RbAsCl3F in P1
functional: PBEsol
remark: doubtful
mean nearest-neighbour distance of F: 1.764 Å